Within r2SCAN+rVV10, InMe3 adsorbed on chlorinated monoclinic HfO2(-111), with 2.3 terminal Cl and 6.9 bridging Cl per nm² (coverage 0.76 per nm², intact) (remark: at best metastable, as a reacted form is lower in r2SCAN+rVV10) is found to have a deformation energy of the surface of 0.02 eV, a molecular deformation energy on adsorption of 0.02 eV, an interaction energy of the deformed adsorbate and surface of -0.62 eV and a non-local dispersion part of the adsorption energy of -0.31 eV.

Within r2SCAN+rVV10, Mo(NMe2)4 adsorbed on amorphous SiO2 with 2.1 OSiMe3 and 2.1 OH per nm² (coverage 0.69 per nm², intact) (remark: one small patch, and a learned potential made the glass; the surface is metastable, as it has a lower form) is found to have a deformation energy of the surface of 0.08 eV, a molecular deformation energy on adsorption of 0.03 eV, an interaction energy of the deformed adsorbate and surface of -0.82 eV and a non-local dispersion part of the adsorption energy of -0.56 eV.